First-principles data

Boltzmann equation in PET-MAD, on a structure that the potential relaxed and DFT didn't gives YZrCoNiSb2 (R3m) (temperature: 300) a mean LTC at 300 K (phonon Boltzmann equation, machine-learned force field) of 9.11 W/(m·K), a κ<sub>ph</sub> at 300 K along the most thermally conductive direction, from the BTE using a machine learning potential (MLP) of 9.79 W/(m·K), a κ<sub>L</sub> along the lowest-κ direction at 300 K (MLIP, BTE) of 7.76 W/(m·K), a κ<sub>L</sub> anisotropy (max/min) at 300 K from the phonon BTE with an ML potential of 1.26, a MLIP-BTE average κ<sub>lat</sub> at 300 K with no isotope scattering of 9.27 W/(m·K) and a MLIP-BTE average phonon linewidth normalized by frequency at 300 K of 0.66 %.
Boltzmann equation in PET-MAD, on a structure that the potential relaxed and DFT didn't gives TaLi<sub>6</sub>Te<sub>4</sub>I<sub>3</sub> (R3) (temperature: 300) a mean LTC at 300 K (phonon Boltzmann equation, machine-learned force field) of 1.20 W/(m·K), a κ<sub>ph</sub> at 300 K along the most thermally conductive direction, from the BTE using a machine learning potential (MLP) of 1.26 W/(m·K), a κ<sub>L</sub> along the lowest-κ direction at 300 K (MLIP, BTE) of 1.17 W/(m·K), a κ<sub>L</sub> anisotropy (max/min) at 300 K from the phonon BTE with an ML potential of 1.08, a MLIP-BTE average κ<sub>lat</sub> at 300 K with no isotope scattering of 1.20 W/(m·K) and a MLIP-BTE average phonon linewidth normalized by frequency at 300 K of 3.73 %.
Boltzmann equation in PET-MAD, on a structure that the potential relaxed and DFT didn't predicts that AlBe<sub>2</sub>AgTe<sub>4</sub> (I-42m) (temperature: 300) has a mean LTC at 300 K (phonon Boltzmann equation, machine-learned force field) of 6.65 W/(m·K), a κ<sub>ph</sub> at 300 K along the most thermally conductive direction, from the BTE using a machine learning potential (MLP) of 6.98 W/(m·K), a κ<sub>L</sub> along the lowest-κ direction at 300 K (MLIP, BTE) of 5.99 W/(m·K), a κ<sub>L</sub> anisotropy (max/min) at 300 K from the phonon BTE with an ML potential of 1.16, a MLIP-BTE average κ<sub>lat</sub> at 300 K with no isotope scattering of 6.82 W/(m·K) and a MLIP-BTE average phonon linewidth normalized by frequency at 300 K of 1.04 %.
Boltzmann equation in PET-MAD, on a structure that the potential relaxed and DFT didn't gives disodium chromate (Fd-3m) (temperature: 300) a mean LTC at 300 K (phonon Boltzmann equation, machine-learned force field) of 2.24 W/(m·K), a κ<sub>ph</sub> at 300 K along the most thermally conductive direction, from the BTE using a machine learning potential (MLP) of 2.24 W/(m·K), a κ<sub>L</sub> along the lowest-κ direction at 300 K (MLIP, BTE) of 2.24 W/(m·K), a κ<sub>L</sub> anisotropy (max/min) at 300 K from the phonon BTE with an ML potential of 1.00, a MLIP-BTE average κ<sub>lat</sub> at 300 K with no isotope scattering of 2.28 W/(m·K) and a MLIP-BTE average phonon linewidth normalized by frequency at 300 K of 4.80 %.
Boltzmann equation in PET-MAD, on a structure that the potential relaxed and DFT didn't gives magnesium telluride (F-43m) (temperature: 300) a mean LTC at 300 K (phonon Boltzmann equation, machine-learned force field) of 16.80 W/(m·K), a κ<sub>ph</sub> at 300 K along the most thermally conductive direction, from the BTE using a machine learning potential (MLP) of 16.80 W/(m·K), a κ<sub>L</sub> along the lowest-κ direction at 300 K (MLIP, BTE) of 16.80 W/(m·K), a κ<sub>L</sub> anisotropy (max/min) at 300 K from the phonon BTE with an ML potential of 1.00, a MLIP-BTE average κ<sub>lat</sub> at 300 K with no isotope scattering of 17.61 W/(m·K) and a MLIP-BTE average phonon linewidth normalized by frequency at 300 K of 0.87 %.
Boltzmann equation in PET-MAD, on a structure that the potential relaxed and DFT didn't gives chalcopyrite AGSe (temperature: 300) a mean LTC at 300 K (phonon Boltzmann equation, machine-learned force field) of 0.91 W/(m·K), a κ<sub>ph</sub> at 300 K along the most thermally conductive direction, from the BTE using a machine learning potential (MLP) of 0.94 W/(m·K), a κ<sub>L</sub> along the lowest-κ direction at 300 K (MLIP, BTE) of 0.83 W/(m·K), a κ<sub>L</sub> anisotropy (max/min) at 300 K from the phonon BTE with an ML potential of 1.13, a MLIP-BTE average κ<sub>lat</sub> at 300 K with no isotope scattering of 0.91 W/(m·K) and a MLIP-BTE average phonon linewidth normalized by frequency at 300 K of 4.36 %. In the lab, AgGaSe2 (I-42d) shows a thermal conductivity of 1 W/(m K) (chalcopyrite).
Boltzmann equation in PET-MAD, on a structure that the potential relaxed and DFT didn't predicts that BiBaNa (Pnma) (temperature: 300) has a mean LTC at 300 K (phonon Boltzmann equation, machine-learned force field) of 1.26 W/(m·K), a κ<sub>ph</sub> at 300 K along the most thermally conductive direction, from the BTE using a machine learning potential (MLP) of 1.41 W/(m·K), a κ<sub>L</sub> along the lowest-κ direction at 300 K (MLIP, BTE) of 0.99 W/(m·K), a κ<sub>L</sub> anisotropy (max/min) at 300 K from the phonon BTE with an ML potential of 1.42, a MLIP-BTE average κ<sub>lat</sub> at 300 K with no isotope scattering of 1.27 W/(m·K) and a MLIP-BTE average phonon linewidth normalized by frequency at 300 K of 1.97 %.
Boltzmann equation in PET-MAD, on a structure that the potential relaxed and DFT didn't predicts that Bi<sub>3</sub>LaSrSi<sub>3</sub>O<sub>13</sub> (P6<sub>3</sub>) (temperature: 300) has a mean LTC at 300 K (phonon Boltzmann equation, machine-learned force field) of 0.99 W/(m·K), a κ<sub>ph</sub> at 300 K along the most thermally conductive direction, from the BTE using a machine learning potential (MLP) of 1.18 W/(m·K), a κ<sub>L</sub> along the lowest-κ direction at 300 K (MLIP, BTE) of 0.90 W/(m·K), a κ<sub>L</sub> anisotropy (max/min) at 300 K from the phonon BTE with an ML potential of 1.31, a MLIP-BTE average κ<sub>lat</sub> at 300 K with no isotope scattering of 0.99 W/(m·K) and a MLIP-BTE average phonon linewidth normalized by frequency at 300 K of 4.42 %.
Boltzmann equation in PET-OMat, on a structure that the potential relaxed and DFT didn't predicts that SrFe2O4 (P21) (temperature: 300) has a mean LTC at 300 K (phonon Boltzmann equation, machine-learned force field) of 1.34 W/(m·K), a κ<sub>ph</sub> at 300 K along the most thermally conductive direction, from the BTE using a machine learning potential (MLP) of 1.54 W/(m·K), a κ<sub>L</sub> along the lowest-κ direction at 300 K (MLIP, BTE) of 1.14 W/(m·K), a κ<sub>L</sub> anisotropy (max/min) at 300 K from the phonon BTE with an ML potential of 1.36, a MLIP-BTE average κ<sub>lat</sub> at 300 K with no isotope scattering of 1.34 W/(m·K) and a MLIP-BTE average phonon linewidth normalized by frequency at 300 K of 4.28 %.
Boltzmann equation in PET-OMat, on a structure that the potential relaxed and DFT didn't gives Ni<sub>3</sub>Cd<sub>2</sub>TeO<sub>8</sub> (P4<sub>3</sub>32) (temperature: 300) (remark: without scattering by spins) a mean LTC at 300 K (phonon Boltzmann equation, machine-learned force field) of 5.66 W/(m·K), a κ<sub>ph</sub> at 300 K along the most thermally conductive direction, from the BTE using a machine learning potential (MLP) of 5.66 W/(m·K), a κ<sub>L</sub> along the lowest-κ direction at 300 K (MLIP, BTE) of 5.66 W/(m·K), a κ<sub>L</sub> anisotropy (max/min) at 300 K from the phonon BTE with an ML potential of 1.00, a MLIP-BTE average κ<sub>lat</sub> at 300 K with no isotope scattering of 5.71 W/(m·K) and a lattice thermal conductivity along the a axis at 300 K from the Boltzmann transport equation with a machine learning interatomic potential of 5.66 W/(m·K).
Boltzmann equation in PET-MAD, on a structure that the potential relaxed and DFT didn't gives CuLaO<sub>2</sub> (R-3m) (temperature: 300, grain: 50) a mean LTC at 300 K (phonon Boltzmann equation, machine-learned force field) of 14.52 W/(m·K), a κ<sub>ph</sub> at 300 K along the most thermally conductive direction, from the BTE using a machine learning potential (MLP) of 15.14 W/(m·K), a κ<sub>L</sub> along the lowest-κ direction at 300 K (MLIP, BTE) of 14.20 W/(m·K), a κ<sub>L</sub> anisotropy (max/min) at 300 K from the phonon BTE with an ML potential of 1.07, a MLIP-BTE average κ<sub>lat</sub> at 300 K with no isotope scattering of 14.57 W/(m·K) and a MLIP-BTE average phonon linewidth normalized by frequency at 300 K of 2.63 %.
Boltzmann equation in PET-MAD, on a structure that the potential relaxed and DFT didn't gives YGeAsO6 (P312) (temperature: 300) a mean LTC at 300 K (phonon Boltzmann equation, machine-learned force field) of 14.98 W/(m·K), a κ<sub>ph</sub> at 300 K along the most thermally conductive direction, from the BTE using a machine learning potential (MLP) of 16.46 W/(m·K), a κ<sub>L</sub> along the lowest-κ direction at 300 K (MLIP, BTE) of 12.03 W/(m·K), a κ<sub>L</sub> anisotropy (max/min) at 300 K from the phonon BTE with an ML potential of 1.37, a MLIP-BTE average κ<sub>lat</sub> at 300 K with no isotope scattering of 15.12 W/(m·K) and a MLIP-BTE average phonon linewidth normalized by frequency at 300 K of 0.96 %.